First-principles data

formula & space group & case & experimental value & theory & remark & result \\
\hline
RbTlBr3 & R-3 & neutral Tl vacancy (site 2 of 2), 40-atom cell, from the pure elements & - & DFT-PBEsol & - & formation energy 1.71 eV \\
ZnPd$_{4}$La & Cmmm & neutral point defect V$_{Zn}$, simulation box of 36 atoms & - & DFT-r2SCAN & - & avg. 1NN radial relaxation around the defect (+ outward, − inward) -0.022 Å; largest displacement of a host atom 0.046 Å \\
Ni$_{2}$CoTi$_{2}$Si$_{4}$ & P3m1 & (11-20) surface, thickness t = 3.8 Å & - & PBEsol+DMFT & - & largest screened d-shell local moment in the paramagnetic phase 0.311 μB; largest instantaneous d-electron local moment 1.632 μB; m*/m$_{band}$ 1.210 \\
In8SeS7 & Pm & P substituting for S (site 1 of 7), 1 in 14 & - & r²SCAN+D3(BJ)-ATM & - & energy of substitution 2.37 eV \\
Cd$_{2}$MgS$_{3}$ & Cmc2$_{1}$ & (0 1 0) surface, thickness t = 3.5 Å & - & HSE12s & - & calculated smallest direct gap 3.595 eV \\
PtRh$_{3}$Ir$_{3}$ & R-3 & - & - & DFT-PBEsol & - & second-order elastic constant C$_{33}$ 628.3 GPa; second-order elastic constant C$_{44}$ 172.5 GPa; VRH Poisson's ratio 0.261; longitudinal wave speed c$_{L}$ in a polycrystal 5.645 km s⁻¹; polycrystalline shear wave velocity 3.212 km s⁻¹; Debye temperature Θ$_{D}$ from the average sound velocity 441.7 K \\
Ru4Pt3 & I4/mmm & (110) surface, 9.5 Å film & - & r²SCAN+D3(BJ)-ATM+SOC & - & work function 5.16 eV \\
CuCa$_{2}$O$_{3}$ & Immm & point defect Na$_{Ca}$, 1 in every 10 substituted & - & vdW-DF-C09 & - & density of states N(E) averaged over approximately E$_{F}$ ± 0.4 eV 0.099 states/eV per atom \\
Ga$_{2}$NbZr$_{3}$C$_{2}$ & P3m1 & neutral point defect V$_{Ga}$ (next to 6 Ga, 3 Nb and 3 Zr), 32-atom supercell, referenced to the pure elements & - & MACE-MPA-0 (machine-learned potential) & - & formation energy 2.28 eV \\
Li$_{2}$KAs & R-3m & - & - & PET-OMat-S (machine-learned potential) & - & mean atomic volume 24.3 A^3/atom \\
VKCl$_{6}$ & F-43m & (1 1 0) surface, thickness t = 10.2 Å & - & PET-OMat-S (machine-learned potential) & - & surface energy σ 0.02 J m⁻² \\
ZnSc$_{3}$C & Cmcm & - & - & DFT-PBEsol & - & mean atomic volume 17.5 A^3/atom \\
Cu$_{2}$MgGeSe$_{4}$ & I-42m & (1 0 0) surface, thickness t = 11.4 Å & - & DFT-r2SCAN & - & surface energy σ 0.78 J m⁻² \\
TiNd$_{2}$MgO$_{6}$ & P2$_{1}$/c & (0 1 0) surface, thickness t = 8.4 Å & - & DFT-PBEsol & - & maximum local spin moment 2.880 μB \\
In4Ga2P5As & Pm & neutral In vacancy (site 1 of 4), 24-atom cell, from the pure elements & - & SevenNet-0 (machine-learned potential) & - & formation energy 2.26 eV \\
2H-AlCuO$_{2}$ & - & point defect In$_{Cu}$, 1 in every 8 substituted & - & DD-RSH-CAM & doubtful & calculated largest eigenvalue gap in the neighborhood of the Fermi level 1.155 eV; calculated ε(lowest unoccupied) − ε(highest occupied) 1.155 eV \\
Ni$_{2}$VGe & - & film with its surfaces parallel to the (010) planes, thickness: approx. 8 Å, indexing: ordered cell, substitution: Pd for outermost Ni & - & DFT-HSE06 & - & work function 4.73 eV \\
Ag$_{2}$Mg$_{5}$Ca & Immm & (0 1 0) surface, thickness t = 13.0 Å & - & mBEEF & doubtful: it includes the strain energy of another functional's geometry & surface energy σ 0.80 J m⁻² \\
SnZrS$_{4}$ & - & neutral point defect S$_{Sn}$ in a sheet, simulation box of 36 atoms & - & DFT-HSE06 & doubtful & ionization potential 7.26 eV \\
Mg$_{5}$CaP$_{4}$ & P-3m1 & neutral point defect V$_{P}$ (next to 3 Ca and 4 Mg), simulation box of 40 atoms & - & r²SCAN+D4 & doubtful & net spin magnetization integrated over the cell 0.922 μB \\
CuUBa$_{2}$O$_{6}$ & I4/m & point defect H$_{O}$ (4-fold site), 1 in every 18 substituted & - & DFT-HSE06 & doubtful & calculated largest eigenvalue gap in the neighborhood of the Fermi level 0.892 eV \\
Hg2ZnSe3 & P3m1 & (11-20) surface, 4.2 Å film & - & DFT-PBEsol & - & surface energy σ 0.18 J m⁻² \\
RuV & - & film with its surfaces parallel to the (110) planes, thickness t ≈ 8 Å & - & PBEsol+DMFT & - & largest screened d-shell local moment in the paramagnetic phase 0.475 μB; largest instantaneous d-electron local moment 1.997 μB; m*/m$_{band}$ 1.343 \\
BeO & P63/m & neutral Be interstitial, 36-atom cell & undoped BeO (P63mc): band gap = 10.5 eV & DSH & - & calculated largest eigenvalue gap in the neighborhood of the Fermi level 6.475 eV; calculated ε(lowest unoccupied) − ε(highest occupied) 6.475 eV \\
GaAlFe$_{2}$K$_{2}$H$_{12}$ & C2 & - & - & SevenNet-l3i5+D3(BJ) (machine-learned potential) & doubtful: it relaxed to a cell whose proportions differ from the given one's by over 8% & formation energy per atom -0.19 eV atom⁻¹ \\
AsS & P2$_{1}$2$_{1}$2$_{1}$ & - & AsS (realgar, P21/c): band gap = 2.5 eV & rMGGAC & - & calculated largest eigenvalue gap in the neighborhood of the Fermi level 2.190 eV; calculated ε(lowest unoccupied) − ε(highest occupied) 2.190 eV \\
Co$_{5}$Mn & P4/mmm & - & - & PET-OMat-S (machine-learned potential) & - & mean atomic volume 10.8 A^3/atom \\
RhNb$_{7}$ & R-3m & neutral point defect V$_{Nb}$ (site 2 of 3), simulation box of 32 atoms & - & r²SCAN+SOC & - & density of states N(E) averaged over approximately E$_{F}$ ± 0.4 eV 0.881 states/eV per atom \\
GeSi$_{4}$O$_{10}$ & F222 & neutral point defect Ge$_{Si}$, simulation box of 30 atoms & - & DFT-r2SCAN & - & calculated largest eigenvalue gap in the neighborhood of the Fermi level 5.579 eV; calculated ε(lowest unoccupied) − ε(highest occupied) 5.579 eV \\
Zr$_{3}$Se$_{4}$ & - & film with its surfaces parallel to the (001) planes, thickness t ≈ 12 Å & - & DFT (LDA) & - & calculated band gap 0.00 eV \\
WGeAs & C2/m & - & - & DFT-r2SCAN & - & minimum interatomic distance 2.428 Å \\
GaIn$_{3}$PdSr & Cm & - & - & DFT-r2SCAN & - & calculated band gap 0.00 eV \\